{"compound": "WNi12Zn3", "space_group": "P4/mmm", "method": "PET-OMat-S (machine-learned potential)", "formation energy per atom [eV atom⁻¹]": -0.1}
{"compound": "BaPdIn", "space_group": "P-62m", "method": "DFT-PBEsol", "elastic stiffness constant C33 [GPa]": 78.96, "elastic stiffness constant C44 [GPa]": 31.21, "ν (Hill average)": 0.335, "aggregate compressional wave velocity VP [km s⁻¹]": 3.183, "shear sound speed (polycrystalline) [km s⁻¹]": 1.585, "Debye temperature from elastic wave velocities [K]": 178.9}
{"compound": "(11-20)-oriented MgVN2 surface", "space_group": "R-3m", "system": "7.2 Å slab", "method": "SCAN+rVV10", "net magnetization [μB per atom]": 0.1}
{"compound": "(010)-oriented RhSbO4 surface", "space_group": "P2_1/c", "system": "9.2 Å slab", "method": "hybrid DFT (HSE06)", "electron affinity χ [eV]": 5.3}